Calculated properties

DFT-HSE06 run on HfZr3N4O2 (space group Amm2) finished: mean distance from Hf to its 5 nearest neighbours = 2.095 Å
DFT-r2SCAN run on Hf3TiTa4Si4 (space group Amm2) finished: mean distance from Hf to its 5 nearest neighbours = 2.749 Å
DFT-r2SCAN run on HfZrTi6Ge4 (space group Amm2) finished: mean distance from Hf to its 5 nearest neighbours = 2.726 Å